Simulation summary

Crystal, Space group, Case, Functional, Remark, Result
untwisted (0°) bilayer of CdCl2 atop ZrSe2 with the bottom-to-top stacking sequence AbC BcA, -, "sites lettered from the bottom, anions in capitals, strained to a common lattice", LDA, not checked against measurements, energy relative to AbC AbC stacking 14.51 meV per unit cell; interlayer spacing between the facing atomic planes 2.987 Å; electrostatic potential step (vacuum above minus below) 32.1 mV; interlayer shear mode of rigid layers 12.5 cm-1; interlayer breathing mode of rigid layers 32.1 cm-1
"WOF4* → WF4* + O* on H-precovered, Si-terminated tetragonal WSi2(112) (7.2 H/nm²)", -, 1.24 nm² cell, harmonic transition-state theory on optB88-vdW//rev-vdW-DF2, "the same calculation in rev-vdW-DF2 missed its lab check on clean surfaces' barriers; DFT didn't follow the whole path; may be too fast, as any rise to the separated fragments isn't counted", "log10 of the forward rate constant in s⁻¹ (200 °C) -1.7; log10 of the forward rate constant in s⁻¹ (300 °C) 0.5; log10 of the forward rate constant in s⁻¹ (400 °C) 2.1; log10 of the reaction probability per collision from the gas (300 °C, if the layer doesn't block it) -10.8"
AlCp(CH3CH(CH2)CH3)2(ad) → Al(CH3CH(CH2)CH3)2(ad) + Cp(ad) on CoAl(110) (Al/Co-terminated), -, -, optB88-vdW//rev-vdW-DF2, "the same calculation in rev-vdW-DF2 missed its lab check; an adsorbate's ring lies on the surface, and has nearly left its metal; the barrier may be too low, as DFT didn't follow the whole path", activation barrier from the adsorbed reactant 0.53 eV
bulk LiF, Fm-3m, etch reaction LiF(s) + 2 THF(g) → LiF(THF)2(g), ωB97M-V//r²SCAN+rVV10, only r2SCAN+rVV10 has a lab check's verdict, overall reaction energy per atom removed 1.29 eV
a-GaZnO (Ga:Zn = 1:2), -, "Zn atom (neighbours O at 1.94, 2.03, 2.04 and 2.47 Å; H at 1.60 Å; nearest metal Zn at 2.92 Å; 1.6 Å from the defect) at interstitial H (charge -1; as H on metal; nearest metals Zn at 1.6 Å, Zn at 2.0 Å, Zn at 2.4 Å, Ga at 2.5 Å and Ga at 2.9 Å)", r²SCAN, "not checked against measurements; a learned potential made the glass; usually not the lowest form at this charge; includes a lasting rearrangement of the glass; without the cell's charged background, about 0.2 eV higher per unit of positive charge; with the core hole its sign may differ", initial-state Zn 1s binding-energy shift (relative to its element's mean in the defect-free film) 0.25 eV; initial-state Zn 1s binding-energy shift (relative to the same atom without the defect) 0.61 eV
"(2×1)-reconstructed Ge(100) surface with one Ge–SH and one Ge–H per dimer, all Ge–SH on the same side of the row", -, "surface S atom (bonded to Ge, and to W of the adsorbate; 0.1 Å above the adsorbate-free surface's top heavy atom) beside the adsorbed product of the step S-H* + WF6 → S-WF5* + HF, coverage 0.78 per nm²", PBEsol ΔSCF on r²SCAN+rVV10 geometries, "its lab check passed, but had no case like this; the product may have lower forms; less sure, as electrons probably drifted into a level that the hole pulls down", "core-level S 2p3/2 binding energy (from the vacuum level of the adsorbate-free surface, calibrated to one measured line) 166.90 eV"
the reaction Al(CH3)3Cl* + ZrCl3* → Al(CH3)2Cl* + Zr(CH3)Cl3* on Al-terminated D023-ZrAl3(110), -, -, RPBE//rev-vdW-DF2, "the path's real top is probably higher; only an estimate, as no saddle converged", activation barrier from the separately adsorbed reactants 0.21 eV
Mg1 O1, -, "Fe replacing Mg (Fe_{Mg}), net spin 4 μB at charge +2 and 5 μB at charge +1", r²SCAN, from an extrapolated curve; such values missed their lab check, "relaxation energy (charge +2, from the geometry of charge +1) 1.15 eV; Huang Rhys factor (charge +2, from the geometry of charge +1) 18"
ZrSi2, Cmcm, "Hf migration by the vacancy mechanism, on Zr's site, paired with a vacancy of Zr, axes c < a < b", RPBE on r²SCAN geometries, the same calculation in r2SCAN missed its lab check, activation energy of diffusion at a fixed vacancy concentration 5.01 eV
rutile SnO2, P42/mnm, "Pt on Sn's site, net spin 1 μB at charge +1 and 0 μB at charge 0", HSE06, such values missed their lab check, emission width at 0 K (electron capture at charge +1) 0.51 eV
CH3C(CH2)CH3/NiAl(100) (Al-terminated), -, -, detailed balance with unit sticking on optB88-vdW//rev-vdW-DF2, the same calculation in rev-vdW-DF2 missed its lab check on binding energies, log10 of the desorption rate constant in s⁻¹ (200 °C) -0.1; log10 of the desorption rate constant in s⁻¹ (300 °C) 2.9; log10 of the desorption rate constant in s⁻¹ (400 °C) 5.0
Si4O5N2 on Si(001), -, "Si atom (bonded to 2 O at 1.66 to 1.75 Å, 1 N at 1.72 Å and 1 Si at 2.58 Å; 1.8 Å from the defect's centre; 1.3 Å into the amorphous Si4O5N2 from the interface) at an N vacancy (charge +1; 0.4 Å into the amorphous Si4O5N2 from the interface) in a stack", HSE06 ΔSCF, atoms' shifts narrowly missed their lab check; one small model of the interface; atoms move off their sites; the frozen core made Si's shifts 12% too large in test molecules; includes this model's interface dipole, core-level Si 2p binding-energy shift (relative to the mean line inside the Si without the defect) 3.62 eV
4H-SiC, #186, "Mg-N pair (Mg_{Si}–N_{C}), 4H polytype, charge +1, spin 1, on the hexagonal site of C and the quasi-cubic site of Si, about Cs symmetry, nucleus: Mg with 1 N at 2.04 Å and 3 C at 2.13 to 2.14 Å, part of the defect, 2.13 Å from the atom with the most spin", HSE06, the isotropic part lacks core polarization, isotropic ²⁵Mg hyperfine coupling a 11.5 MHz; axial ²⁵Mg hyperfine coupling b (A∥ = a + 2b) 1.80 MHz
amorphous In-Ga oxide (In:Ga = 1:5), -, "Ga atom (bonded to 4 O; 3.90 Å from the defect) at an O vacancy (charge 0; the missing O was bonded to 2 In and 2 Ga; nearest metals Ga at 1.0 Å, Ga at 2.2 Å, In at 2.2 Å, In at 2.8 Å and Ga at 3.2 Å)", LAK on r²SCAN geometries, "such values missed their lab check; a learned potential made the glass; the sign means little, as η is near 1", quadrupole coupling C_Q of ⁷¹Ga -22.7 MHz
Al1 N1, -, "C-Ga pair (C_{N}–Ga_{Al}), charge +1, spin 1, about C1 symmetry, nucleus: Ga with 3 N at 1.90 to 1.94 Å and 1 C at 2.00 Å, part of the defect, 2.0 Å from the atom with the most spin", r²SCAN on HSE06 geometries, -, quadrupole coupling eQVzz/h of ⁶⁹Ga -14.3 MHz; net spin on the atom (in its Voronoi cell) 0.019 electrons
perovskite-type CaTiO3 containing 4 K on Ca sites and 4 Nb on Ti sites per 8 formula units, -, "one quasi-random cell, stress-free, space group P1, pseudocubic axes a ≤ b ≤ c", r²SCAN+rVV10, not checked against measurements; the perovskite cell's tilts and polarity may come from its cation order, largest deviation of a cell angle from 90° 0.2 degrees
monoclinic HfO2, #14, "La-Zr pair (La_{Hf}–Zr_{Hf}), charge +2, spin 3/2, about C1 symmetry, nucleus: O with 3 Hf at 2.13 to 2.28 Å and 1 O at 2.37 Å, with the most spin", PBEsol on HSE06 geometries, -, isotropic ¹⁷O hyperfine coupling a -6.47 MHz; axial ¹⁷O hyperfine coupling b (A∥ = a + 2b) -24.5 MHz; quadrupole coupling eQVzz/h of ¹⁷O -7.75 MHz; net spin on the atom (in its Voronoi cell) 0.503 electrons
wurtzite GaN, P63mc, "Fe on Ga's site next to Mg on Ga's site, charge 0, spin 2, about Cs symmetry, nucleus: Fe with 4 N at 1.85 to 1.93 Å, part of the defect and with the most spin", DD-PBE0 on HSE06 geometries, -, net spin on the atom (in its Voronoi cell) 3.606 electrons
orthorhombic Ir1 Si1, #62, "vacancy-mediated Mn diffusion, on Ir's site, paired with a vacancy of Ir, axes b < a < c", r²SCAN, -, Bader charge of Mn (in the lowest state) 0.69 e; magnetic moment of Mn (in the lowest state) 3.29 μB; relaxation volume (in the lowest state) -3.9 Å³; shortest Mn-Si distance (in the lowest state) 2.46 Å; shortest Mn-Ir distance (in the lowest state) 2.75 Å
hexagonal B2 Hf1, #191, "vacancy-mediated Y diffusion, on Hf's site, paired with a vacancy of Hf", RPBE on r²SCAN geometries, the same calculation in r2SCAN missed its lab check; may not be converged with the cell's size, activation energy of diffusion at a fixed vacancy concentration 6.41 eV
"aqueous cleavage of the Zn-O bond of Zn(OH)(H2O)2-OZn(OH)(H2O)2 (a cluster model of an oxide of In, Ga, Zn or Sn, such as IGZO or ITO) by NH2OH (by its O)", -, "3 further explicit waters, etchant at 1 mol/L, an alternative to the lowest path found, a path on which the metal first binds the new group", PBE0-D3(BJ)/SMD//B3LYP-D4, "this method missed its lab check; the metal has fewer neighbors than in many solids, so may react far more easily than its film; the metal may hold too few waters; ωB97M-V's barriers on metals are below measured ones; forms with a further bridge, which can be much lower, were left out", Gibbs energy barrier at 25 °C (largest rise from the reactants or any minimum reached first) 32.2 kJ/mol
reaction Ru(C2H5)Cp(CO)* → Ru(C2H5)(CO)* + (Cp)* on Ru(10-11), -, -, harmonic transition-state theory on r²SCAN+rVV10//rev-vdW-DF2, "the same calculation in rev-vdW-DF2 missed its lab check on barriers; only an estimate, as no saddle converged", "log10 of the backward rate constant in s⁻¹ (300 °C, per site at unit coverages) 7.6"
"initially bare Cu(111), then modified (added O: 9.1 per nm²)", -, "recoil ejection of O from the surface, kick along the outward normal to the O atom, which has 3 O-Cu bonds to the surface and is outermost, 0.66 nm² cell at 0 K, one trajectory after a recoil of 6.88 eV", r²SCAN molecular dynamics, -, kinetic energy of the O along the normal (at 6.1 fs) 5.49 eV; kinetic energy of the O along the normal (at 13.59 fs) 2.88 eV; kinetic energy of the O along the normal (at 24.32 fs) 1.47 eV; kinetic energy of the O along the normal (at 35.96 fs) 0.95 eV; kinetic energy of the O along the normal (at 53.2 fs) 0.62 eV
a Si dangling bond (backed by two Si and one O) near the interface of HfO2 on Si(001), -, "0.6 Å into the Si from interface 2, the lower (001) face of Si against HfO2, total charge 0, reaction: Si• + H2O → Si-OH + H", r²SCAN, "one path at one site in one model; the released atom ends up bonded, not free; more than one step, with one saddle converged; not checked against measurements", reverse barrier 1.33 eV
monoclinic ZrO2, -, "Se replacing O (Se_{O}), on the O site with 3 Zr neighbours at a mean 2.09 Å, net spin 0 μB at charge +4 and 1 μB at charge +3, in a metastable form at charge +4", r²SCAN, "it has rearranged away from the named sites; one charge is never the lowest (negative U); the host also self-traps holes; such barriers missed their lab check, and real ones can be far lower", classical capture barrier from the configuration-coordinate curves (hole capture at charge +3) 0.07 eV; Marcus capture barrier (hole capture at charge +3) 0.03 eV
Ta3N5, Cmcm, "Sr on Ta's site, on the 4c site with 6 N neighbours at a mean 2.08 Å", r²SCAN, this charge state isn't settled, "distance from the Sr atom to its nearest neighbour, N (charge +1) 2.39 Å; displacement of the Sr atom from the lattice site (charge +1) 0.46 Å; distance from the Sr atom to its nearest neighbour, N (charge 0) 2.36 Å; displacement of the Sr atom from the lattice site (charge 0) 0.38 Å"
the reaction Hf(CH3O)(MeCp)2(CH3)* → Hf(CH3O)(MeCp)2(CH2)* + H* on Hf/N-terminated HfN(100), -, -, RPBE//rev-vdW-DF2, this method puts whole depositions too far uphill, reaction energy (each species adsorbed separately) -0.20 eV
sublimation 1/4 Tl4(OtBu)4(s) → TlC4H9O(g), -, "molecular crystal, space group P-43n, 8 formula units per primitive cell", rev-vdW-DF2, this method missed its lab check on differences between like compounds; this functional's sublimation energies depend on the pseudopotentials, static sublimation energy (no vibrations) 134.8 kJ/mol; sublimation enthalpy at 298 K (estimated as the static energy minus 2RT) 129.9 kJ/mol
Cl diffusion along the Σ11 (113)[1-10] symmetric tilt grain boundary in fcc Rh, -, -, PBEsol, the same calculation in r2SCAN missed its lab check, "activation energy including any defect formation (along [1-10]) 2.41 eV; activation energy including any defect formation (along [33-2]) 3.21 eV; activation energy in the easiest direction minus the bulk's -0.77 eV; activation energy in the easiest direction minus the bulk's, plus the segregation energy -1.55 eV"
bilayer of GaSe-type Ga2SeTe (Te-Ga-Ga-Se from the bottom) on GaSe-type Ga2SeTe (Se-Ga-Ga-Te from the bottom) in AbbA AbbA stacking, -, "sites lettered from the bottom, anions in capitals", r²SCAN+rVV10, not checked against measurements, energy relative to AbbA BccB stacking 73.00 meV per unit cell; interlayer spacing between the facing atomic planes 4.294 Å
amorphous Ga-Zn oxide (Ga:Zn = 5:1), -, "Ga atom (bonded to 4 O at 1.82 to 1.88 Å) (the lower in coupling of 2 such), defect-free, quenched sample 3", LAK on r²SCAN geometries, such values missed their lab check; a learned potential made the glass, quadrupole coupling C_Q of ⁷¹Ga -20.5 MHz
"a-SiO2 surface, F surface density 4.1 nm⁻²", -, "ligand transfer F* + Ga(CH3)3 → CH3* + GaF(CH3)2, which hands CH3 to a top Si atom (originally bonded to 3 O and 1 F), 1.45 nm² cell", HSE06-D3(BJ)//r²SCAN+rVV10, "not checked against measurements; one patch of a glass that a learned potential made; the surface is metastable, as it has a lower form", "adsorption energy before reaction (negative if bound) -0.65 eV; reaction energy (from the separated reactants to the separated products) 0.04 eV; reaction energy (from the separated reactants to the adsorbed products, before desorption) -0.52 eV; desorption energy of the gaseous product 0.56 eV"